Computed values

hexagonal S1 Sc2 Se1 [P6₃/mmc, no. 194], (112̄0) slab, 5.5 Å thick film by LDA (remark: doubtful: it includes the strain energy of another functional's geometry) -> specific surface energy 1.29 J/m2
monoclinic Ge2 Se1 Sn1 Te2 [Cm, no. 8], (010) slab, 6.3 Å thick film by LAK (remark: doubtful: it includes the strain energy of another functional's geometry) -> specific surface energy 0.23 J/m2
CoNi [P-6m2], (11-20) surface, 6.1 Å film by PBEsol -> specific surface energy 2.93 J/m2
LaRhSn2 [Cmcm], (100) surface, 9.0 Å film by HSE06 (remark: doubtful: it includes the strain energy of another functional's geometry) -> specific surface energy 1.14 J/m2
Ag2SeO4 [Fddd], (001) surface, 6.3 Å film by BLYP+D3(BJ) (remark: doubtful: it includes the strain energy of another functional's geometry) -> specific surface energy 0.67 J/m2
tetragonal Pd1 Rh4 Ti5 [P4/mmm, no. 123], (110) slab, 8.2 Å thick film by HISS (remark: doubtful: it includes the strain energy of another functional's geometry) -> specific surface energy 1.94 J/m2
Ti5NbCo4 [P4/mmm], (110) surface, 4.2 Å film by BEEF-vdW (remark: doubtful: it includes the strain energy of another functional's geometry) -> specific surface energy 1.93 J/m2
orthorhombic Ru5 Ta2 V1 [Pbam, no. 55], (100) slab, 8.0 Å thick film by PET-OMat-S (machine-learned potential) -> specific surface energy 2.83 J/m2
MoCoP [Pnma], (100) surface, 8.6 Å film by r²SCAN -> specific surface energy 3.07 J/m2
hexagonal Al1 Cu1 Ti1 [P6̄m2, no. 187], (112̄0) slab, 8.4 Å thick film by EAM (force field) -> specific surface energy 1.24 J/m2
tetragonal F4 Tl2 Zn1 [I4/mmm, no. 139], (100) slab, 10.3 Å thick film by optB86b-vdW (remark: doubtful: it includes the strain energy of another functional's geometry) -> specific surface energy 0.45 J/m2
tetragonal Ag1 Lu1 Te2 [P4̄2₁m, no. 113], (100) slab, 6.9 Å thick film by PBEsol -> specific surface energy 0.43 J/m2
tetragonal Ag8 Rh1 [I4/mmm, no. 139], (100) slab, 8.5 Å thick film by MACE-MPA-0 (machine-learned potential) -> specific surface energy 0.88 J/m2
Cs2MoOF5 [I4mm], (100) surface, 12.9 Å film by HSE06 -> specific surface energy 0.11 J/m2
trigonal Al1 Ga3 P1 Sb3 [P3m1, no. 156], (112̄0) slab, 8.4 Å thick film by SevenNet-l3i5 (machine-learned potential) -> specific surface energy 0.41 J/m2
trigonal Al3 In1 P2 Sb2 [P3m1, no. 156], (112̄0) slab, 10.4 Å thick film by PBEsol -> specific surface energy 0.54 J/m2
hexagonal Bi1 Cu1 Sr1 [P6̄m2, no. 187], (112̄0) slab, 18.2 Å thick film by PET-OMAD-S (machine-learned potential) -> specific surface energy 0.71 J/m2
NaAgC2 [P4/mmm], (110) surface, 10.5 Å film by PBEsol+D3 (remark: doubtful: it includes the strain energy of another functional's geometry) -> specific surface energy 0.41 J/m2
monoclinic Sb2 Sr1 [P2₁/m, no. 11], (110) slab, 12.7 Å thick film by r²SCAN -> specific surface energy 0.53 J/m2
tetragonal Pd1 Rh4 Ta5 [P4/mmm, no. 123], (101) slab, 11.2 Å thick film by r²SCAN+SOC (remark: doubtful: it includes the strain energy of another functional's geometry) -> specific surface energy 2.73 J/m2
tetragonal Ga1 La5 Se4 [I4/m, no. 87], (100) slab, 14.4 Å thick film by r²SCAN+D4 (remark: doubtful: it includes the strain energy of another functional's geometry) -> specific surface energy 0.99 J/m2
orthorhombic Cl3 K2 Rb1 [Immm, no. 71], (010) slab, 9.5 Å thick film by TPSS (remark: doubtful: it includes the strain energy of another functional's geometry) -> specific surface energy 0.09 J/m2
monoclinic Ge1 O6 Ti2 [C2/c, no. 15], (010) slab, 12.3 Å thick film by LDA (remark: doubtful: it includes the strain energy of another functional's geometry) -> specific surface energy 1.61 J/m2
cubic Ni3 Sb1 [Pm3̄m, no. 221], (111) slab, 8.5 Å thick film by r²SCAN -> specific surface energy 1.22 J/m2